DFT results

Ca2Sn4Se3S3 [P2/m] (1 + 1 superlattice) was studied in mBJ, where its m_h* (harmonic average over directions) equals 0.215 m_0.
Within TM, CsGeClBr2 [P4mm, tetragonal] is found to have a m_h* (harmonic average over directions) of 0.074 m_0.
Within LDA, ScAlO3 [Pm-3m, cubic] is found to have a m_h* (harmonic average over directions) of 0.632 m_0.
Cs2AuCuSe2 [C2/m, monoclinic] was studied in GGA-PBEsol (remark: doubtful), where its m_h* (harmonic average over directions) equals 0.379 m_0.